compound	space group	system	functional	remark	result
cubic RuSi	Pm-3m, cubic	shear plane (123), shear direction [-1-11], remaining stresses zero	DFT (PBEsol)	the same calculation in r2SCAN missed its lab check; in r2SCAN an instability sets in before the peak	ideal shear strength (first maximum of the true stress) 18.5 GPa
tetragonal NbAl3	I4/mmm, tetragonal	tI8 D0₂₂, shear loading on (110) toward [1-11], all other stresses relaxed	DFT (r2SCAN)	this method missed its lab check	ideal shear strength (first maximum of the true stress) 16.6 GPa; ratio of ideal shear strength to shear modulus 0.159
trigonal SnS2	P-3m1, trigonal	1T phase, slip plane (0001), shear direction [2-1-10], remaining stresses relaxed to zero	r²SCAN+rVV10	this method missed its lab check; the indices depend on the axes' setting, which may be turned 180° about c from the usual one	ideal shear strength (first maximum of the true stress) 0.44 GPa; ratio of ideal shear strength to shear modulus 0.045
SnO2	P42/mnm	rutile-type structure, in shear on (110) along [001], other stresses relaxed	DFT (r2SCAN)	this method missed its lab check	ideal shear strength (first maximum of the true stress) 20.6 GPa; ratio of ideal shear strength to shear modulus 0.207